Computed values

r2SCAN with HSE06 band edges run on monoclinic Bi2Te2O5(TeO3)2, Sn substituting for Bi, crystallographic site 4e, x/a = 0.14, y/b = 0.12, z/c = 0.08 finished: transition level above valence band (+1/-1) = 2.21 eV, transition level below conduction band (+1/-1) = 1.86 eV
r2SCAN+U run on Ba3Zr2MoO9 (#12), (100) surface plane, top layer half a plane of O, then BaZrO, from the bulk band edges finished: electron affinity = 3.85 eV
r2SCAN meta-GGA run on Bi2S6O21 (P-1), (001) surface, ending in O over O and S, from the bulk band edges finished: electron affinity = 4.56 eV
r2SCAN meta-GGA run on zircon-type ZrSiO4, La substituting for Zr neighboring N substituting for O finished: lowest energy found relative to the nearest pair (charge -2, 4.06 Å apart) = -0.41 eV, lowest energy found relative to the nearest pair (charge -2, 4.25 Å apart) = -0.34 eV, lowest energy found relative to the nearest pair (charge -2, 4.37 Å apart) = -0.43 eV, lowest energy found relative to the nearest pair (charge -2, 4.55 Å apart) = -0.23 eV, lowest energy found relative to the nearest pair (charge -2, 4.91 Å apart) = -0.35 eV
r2SCAN meta-GGA run on BaNb2O3(PO4)2 (#167), (01-114) surface plane, top layer O, then half a plane of O and O, from the bulk band edges finished: electron affinity = 5.14 eV
r2SCAN with HSE06 band edges run on X1-Lu2SiO5, Lu self-interstitial, in the growth regime where the defect forms most readily finished: formation energy with Fermi level at valence band top (charge +3) = -5.97 eV, formation energy with Fermi level at valence band top (charge +2) = -1.90 eV, formation energy with Fermi level at valence band top (charge +1) = 3.20 eV, formation energy with Fermi level at valence band top (charge 0) = 8.77 eV, formation energy with Fermi level at valence band top (charge -1) = 15.77 eV
r2SCAN with HSE06 band edges run on Ag3PSe4 (Pmn21), N on Se's site, site 2a at 0 0.81 0.07, in the growth that favours it most (remark: further charges may be stable) finished: formation energy with Fermi level in mid gap = 2.36 eV
r2SCAN with HSE06 band edges run on tilasite (CaMg(AsO4)F), interstitial H finished: transition level above valence band (+1/-1) = 4.48 eV, transition level below conduction band (+1/-1) = 1.84 eV
HSE06 hybrid DFT run on Hf0.367Ti0.633S3 (#11), substitutionally disordered alloy finished: gaps to the conduction edge at other points (near k = (0.2, 0, −0.05)) = 1.59 eV, gaps to the conduction edge at other points (zone-boundary point k = (0.5, 0, −0.5)) = 1.76 eV, gaps to the conduction edge at other points (zone-boundary point k = (0.5, 0, 0)) = 1.79 eV
r2SCAN+U run on BaLa2NiO5 (#71), (100) surface plane, top layer BaLa2NiO5, then BaLa2NiO5, from the bulk band edges finished: ionization energy = 3.78 eV
r2SCAN with HSE06 band edges run on Ba2Ga6O11 (Pnnm), Sn on Ga's site, site 2c at 0 0.5 0, in the growth that favours it most finished: formation energy with Fermi level at valence band top (charge +1) = -2.87 eV, formation energy with Fermi level at valence band top (charge 0) = 1.64 eV
r2SCAN meta-GGA run on NaErSe2 (#166), (10-11) surface plane, top layer half a plane of Na, then Se, from the bulk band edges (remark: 4f levels left out) finished: ionization energy = 5.21 eV